We ran DFT (r2SCAN) on HfZrPt₄Zn₂ (P4/mmm, No. 123) and found that its number of 5d electrons per hafnium atom in filled states is 3.2, its occupied Hf 5d band centre relative to E_F is -3.89 eV, its number of 4d electrons per zirconium atom in filled states is 3.2, its occupied Zr 4d band centre relative to E_F is -3.58 eV, its number of 5d electrons per platinum atom in filled states is 9.0 and its occupied Pt 5d band centre relative to E_F is -4.40 eV.
When W₂Mn₅AlB₂ (P4/mbm, No. 127) is calculated with DFT (r2SCAN), the number of 5d electrons per tungsten atom in filled states is 4.9, the occupied W 5d band centre relative to E_F is -3.24 eV, the number of 3d electrons per manganese atom in filled states is 5.8, the occupied Mn 3d band centre relative to E_F is -2.61 eV, the number of 3p electrons per aluminum atom in filled states is 2.5 and the occupied Al 3p band centre relative to E_F is -3.92 eV.
When C₁₂H₁₄N₂O₆S (C2/c, No. 15) is calculated with r²SCAN+rVV10, the number of 2p electrons per carbon atom in filled states is 2.7, the VBM-referenced center of mass of the occupied C 2p partial DOS is -5.03 eV, the number of 1s electrons per hydrogen atom in filled states is 0.7, the VBM-referenced center of mass of the occupied H 1s partial DOS is -5.24 eV, the number of 2p electrons per oxygen atom in filled states is 4.6 and the VBM-referenced center of mass of the occupied O 2p partial DOS is -4.28 eV.
When Ta₂Nb₃Mo₂ (C2/m, No. 12) is calculated with DFT (r2SCAN), the number of 5d electrons per tantalum atom in filled states is 3.9, the occupied Ta 5d band centre relative to E_F is -1.90 eV, the number of 4d electrons per niobium atom in filled states is 4.2, the occupied Nb 4d band centre relative to E_F is -1.86 eV, the number of 4d electrons per molybdenum atom in filled states is 5.3 and the occupied Mo 4d band centre relative to E_F is -2.01 eV.
When Rb₂Hg₂CdSe₄ (C2/m, No. 12) is calculated with r²SCAN+rVV10, the number of 4p electrons per rubidium atom in filled states is 6.0, the VBM-referenced center of mass of the occupied Rb 4p partial DOS is -10.90 eV, the number of 5d electrons per mercury atom in filled states is 10, the VBM-referenced center of mass of the occupied Hg 5d partial DOS is -6.56 eV, the number of 4d electrons per cadmium atom in filled states is 10 and the VBM-referenced center of mass of the occupied Cd 4d partial DOS is -8.28 eV.
We ran r²SCAN+rVV10 on YSb₂ (Pnma, No. 62) and found that its number of 4d electrons per yttrium atom in filled states is 2.2, its occupied Y 4d band centre relative to E_F is -2.44 eV, its number of 5s electrons per antimony atom in filled states is 1.6, its occupied Sb 5s band centre relative to E_F is -9.17 eV, its number of 5p electrons per antimony atom in filled states is 3.5 and its occupied Sb 5p band centre relative to E_F is -2.60 eV.
When Sc5Bi3S (P63/mcm) is calculated with DFT (r2SCAN), the number of 3d electrons per scandium atom in filled states is 2.0, the occupied Sc 3d band centre relative to E_F is -2.08 eV, the number of 6s electrons per bismuth atom in filled states is 1.7, the occupied Bi 6s band centre relative to E_F is -11.75 eV, the number of 6p electrons per bismuth atom in filled states is 3.9 and the occupied Bi 6p band centre relative to E_F is -3.37 eV.
When MnRhCu₂ (P4/mmm, No. 123) is calculated with DFT (r2SCAN), the number of 3d electrons per manganese atom in filled states is 5.5, the occupied Mn 3d band centre relative to E_F is -3.03 eV, the number of 4d electrons per rhodium atom in filled states is 8.6, the occupied Rh 4d band centre relative to E_F is -2.39 eV, the number of 3d electrons per copper atom in filled states is 9.7 and the occupied Cu 3d band centre relative to E_F is -2.86 eV.
When Hf₃SnCN (P3̄m1, No. 164) is calculated with DFT (r2SCAN), the number of 2p electrons per carbon atom in filled states is 3.3, the occupied C 2p band centre relative to E_F is -3.75 eV, the number of 2p electrons per nitrogen atom in filled states is 4.1 and the occupied N 2p band centre relative to E_F is -5.76 eV.
We ran DFT (r2SCAN) on CaMg₇Cu₅ (Imm2, No. 44) and found that its number of 3d electrons per copper atom in filled states is 9.8 and its occupied Cu 3d band centre relative to E_F is -3.06 eV.
When Sr₂Ni(PO₄)₂ (P2₁/c, No. 14) is calculated with r²SCAN+U, the number of 3d electrons per nickel atom in filled states is 8.2, the VBM-referenced center of mass of the occupied Ni 3d partial DOS is -2.44 eV, the number of 3p electrons per phosphorus atom in filled states is 1.0, the VBM-referenced center of mass of the occupied P 3p partial DOS is -5.11 eV, the number of 2p electrons per oxygen atom in filled states is 5.1 and the VBM-referenced center of mass of the occupied O 2p partial DOS is -2.87 eV.
We ran r²SCAN+rVV10 on CsNdZnSe3 (Cmcm) and found that its number of 5p electrons per cesium atom in filled states is 6.0, its VBM-referenced center of mass of the occupied Cs 5p partial DOS is -7.81 eV, its number of 5d electrons per neodymium atom in filled states is 1.9, its number of 3d electrons per zinc atom in filled states is 10, its VBM-referenced center of mass of the occupied Zn 3d partial DOS is -6.34 eV and its number of 4p electrons per selenium atom in filled states is 4.9.
We ran DFT (r2SCAN) on Sc2RuAl3 (R-3m) and found that its number of 3d electrons per scandium atom in filled states is 1.8, its occupied Sc 3d band centre relative to E_F is -1.69 eV, its number of 4d electrons per ruthenium atom in filled states is 7.6, its occupied Ru 4d band centre relative to E_F is -2.23 eV, its number of 3p electrons per aluminum atom in filled states is 2.4 and its occupied Al 3p band centre relative to E_F is -3.17 eV.
We ran DFT (r2SCAN) on Ba₂Ir₃Al₉ (C2/c, No. 15) and found that its number of 5p electrons per barium atom in filled states is 5.9, its occupied Ba 5p band centre relative to E_F is -13.05 eV, its number of 5d electrons per iridium atom in filled states is 8.2, its occupied Ir 5d band centre relative to E_F is -2.85 eV, its number of 3p electrons per aluminum atom in filled states is 2.2 and its occupied Al 3p band centre relative to E_F is -3.30 eV.
We ran DFT (r2SCAN) on Cu₂Au₃Ge (P4/mmm, No. 123) and found that its number of 4p electrons per germanium atom in filled states is 2.6 and its occupied Ge 4p band centre relative to E_F is -4.07 eV.
We ran DFT (r2SCAN) on Zn₂AsPO₇ (Cm, No. 8) and found that its number of 3d electrons per zinc atom in filled states is 9.9, its VBM-referenced center of mass of the occupied Zn 3d partial DOS is -4.19 eV, its number of 4s electrons per arsenic atom in filled states is 0.5, its VBM-referenced center of mass of the occupied As 4s partial DOS is -9.71 eV, its number of 4p electrons per arsenic atom in filled states is 1.2 and its VBM-referenced center of mass of the occupied As 4p partial DOS is -5.83 eV.
When Ni₂IrPd (Pmmm, No. 47) is calculated with DFT (r2SCAN), the number of 3d electrons per nickel atom in filled states is 8.7, the occupied Ni 3d band centre relative to E_F is -2.10 eV, the number of 5d electrons per iridium atom in filled states is 8.0, the occupied Ir 5d band centre relative to E_F is -3.54 eV, the number of 4d electrons per palladium atom in filled states is 9.3 and the occupied Pd 4d band centre relative to E_F is -3.32 eV.
When Y₃Bi₂S (P3̄m1, No. 164) is calculated with r²SCAN+rVV10, the number of 4d electrons per yttrium atom in filled states is 2.0, the number of 6s electrons per bismuth atom in filled states is 1.6, the occupied Bi 6s band centre relative to E_F is -11.15 eV, the number of 6p electrons per bismuth atom in filled states is 3.8, the occupied Bi 6p band centre relative to E_F is -2.59 eV and the number of 3p electrons per sulfur atom in filled states is 4.7.
When Y₂Te₅O₁₃ (P1̄, No. 2) is calculated with r²SCAN+rVV10, the number of 2p electrons per oxygen atom in filled states is 5.0 and the VBM-referenced center of mass of the occupied O 2p partial DOS is -2.65 eV.
When Ba₅CrN₅ (C2/m, No. 12) is calculated with r²SCAN+rVV10, the number of 5p electrons per barium atom in filled states is 5.9, the VBM-referenced center of mass of the occupied Ba 5p partial DOS is -13.22 eV, the number of 3d electrons per chromium atom in filled states is 4.2, the VBM-referenced center of mass of the occupied Cr 3d partial DOS is -4.16 eV, the number of 2p electrons per nitrogen atom in filled states is 4.4 and the VBM-referenced center of mass of the occupied N 2p partial DOS is -2.59 eV.
When Zr₂Co₃CuAl₂ (P3m1, No. 156) is calculated with DFT (r2SCAN), the number of 4d electrons per zirconium atom in filled states is 3.2, the occupied Zr 4d band centre relative to E_F is -2.22 eV, the number of 3d electrons per cobalt atom in filled states is 7.8, the occupied Co 3d band centre relative to E_F is -2.06 eV, the number of 3d electrons per copper atom in filled states is 9.6 and the occupied Cu 3d band centre relative to E_F is -3.55 eV.
When TlGaF₄ (C2/c, No. 15) is calculated with DFT (r2SCAN), the number of 4p electrons per gallium atom in filled states is 0.6, the VBM-referenced center of mass of the occupied Ga 4p partial DOS is -4.29 eV, the number of 2p electrons per fluorine atom in filled states is 5.6 and the VBM-referenced center of mass of the occupied F 2p partial DOS is -2.79 eV.
We ran r²SCAN+rVV10 on C16H8Cl2N2O2S2 (P-1) and found that its number of 2p electrons per carbon atom in filled states is 2.5, its VBM-referenced center of mass of the occupied C 2p partial DOS is -6.06 eV, its number of 1s electrons per hydrogen atom in filled states is 0.6, its VBM-referenced center of mass of the occupied H 1s partial DOS is -7.23 eV, its number of 2p electrons per oxygen atom in filled states is 4.6 and its VBM-referenced center of mass of the occupied O 2p partial DOS is -4.62 eV.
When TaFeOsAl (F4̄3m, No. 216) is calculated with DFT (r2SCAN), the number of 3p electrons per aluminum atom in filled states is 2.4 and the VBM-referenced center of mass of the occupied Al 3p partial DOS is -3.94 eV.